DFT results

Task: estimate the DFT (PBEsol) result for an O<sub>i</sub><sup>0</sup> center in ordered Mg<sub>0.125</sub>Cd<sub>0.75</sub>Zn<sub>0.125</sub>Se [I-4m2] (pure-element reservoirs, 32-atom supercell).
Answer: formation energy -0.30 eV

Task: estimate the PET-OMat-S (machine-learned potential) result for a neutral Ca vacancy (next to 9 Ca and 3 Mg) in Ca5Mg [P-62m] (36-atom cell, Mg-rich).
Answer: formation energy 0.81 eV

Q: What does DFT (PBEsol) give for a H<sub>i</sub><sup>0</sup> center in Au<sub>5</sub>Ag [Amm2] (36-atom simulation cell, Ag-rich chemical potentials)?
A: The formation energy is 0.57 eV.

Task: estimate the hybrid DFT (HSE06) result for a V<sub>Na</sub><sup>0</sup> center in ordered K<sub>0.5</sub>Na<sub>0.5</sub>TaO<sub>3</sub> [Amm2] (pure-element reservoirs, 40-atom supercell) (remark: doubtful: it includes the strain energy of another functional's geometry).
Answer: formation energy 5.11 eV

Q: What does DFT-LDA give for a neutral Pt-on-Ni antisite in CoPtNi2Al4 [I4/mmm] (32-atom cell, from the pure elements) (remark: doubtful: it includes the strain energy of another functional's geometry)?
A: The formation energy is -0.76 eV.

Task: estimate the optB88-vdW result for a Cd<sub>Sn</sub><sup>0</sup> center in ordered CdSn<sub>0.5</sub>Si<sub>0.5</sub>O<sub>3</sub> [R3] (pure-element reservoirs, 40-atom supercell) (remark: doubtful: it includes the strain energy of another functional's geometry).
Answer: formation energy 4.67 eV

Q: What does SCAN+rVV10 give for a H<sub>i</sub><sup>0</sup> center in Rh<sub>5</sub>GaS<sub>8</sub> [F222] (pure-element reservoirs, 28-atom supercell) (remark: doubtful: it includes the strain energy of another functional's geometry)?
A: The formation energy is -0.41 eV.

Q: What does MACE-MPA-0 (machine-learned potential) give for a V<sub>P</sub><sup>0</sup> center in α-SrGeP<sub>2</sub>O<sub>8</sub> (pure-element reservoirs, 48-atom supercell)?
A: The formation energy is 11.89 eV.

Task: estimate the DFT (PBEsol) result for a Ca<sub>Sr</sub><sup>0</sup> center in ordered Sr<sub>0.25</sub>Ca<sub>0.75</sub>Mg [P4/mmm] (pure-element reservoirs, 32-atom supercell).
Answer: formation energy -0.08 eV

Task: estimate the DFT (PBEsol) result for a neutral Sr-on-Ta antisite in Ba3SrTa2O9 [P63/m] (30-atom cell, from the pure elements) (remark: doubtful: the cell, or its vacuum, may be too small for this result).
Answer: formation energy 9.49 eV

Task: estimate the DFT (PBEsol) result for a V<sub>Ni</sub><sup>0</sup> center (next to 6 Al and 6 Ni) in Ni<sub>2</sub>CuAl<sub>4</sub> [R3m] (pure-element reservoirs, 28-atom supercell).
Answer: formation energy 1.64 eV

Task: estimate the MACE-MPA-0 (machine-learned potential) result for a V<sub>Si</sub><sup>0</sup> center (site 5 of 5) in Ge<sub>6</sub>Si<sub>5</sub>C<sub>3</sub> [Cm] (pure-element reservoirs, 28-atom supercell) (remark: doubtful: it relaxed to a cell whose proportions differ from the given one's by over 8%).
Answer: formation energy 0.90 eV